| Compound | Theory | Remark | Allen-Feldman thermal conductivity (100 K) [W/(m K)] | Allen-Feldman thermal conductivity (150 K) [W/(m K)] | Allen-Feldman thermal conductivity (200 K) [W/(m K)] | Allen-Feldman thermal conductivity (250 K) [W/(m K)] | Allen-Feldman thermal conductivity (400 K) [W/(m K)] | Allen-Feldman thermal conductivity (500 K) [W/(m K)] |
|---|---|---|---|---|---|---|---|---|
| a-Al0.54Si0.46O1.73 | r2SCAN+rVV10 | a learned potential made the glass; this method failed its lab check; its conductivities tend to be low | 0.478 | 0.696 | 0.854 | 0.971 | 1.17 | 1.24 |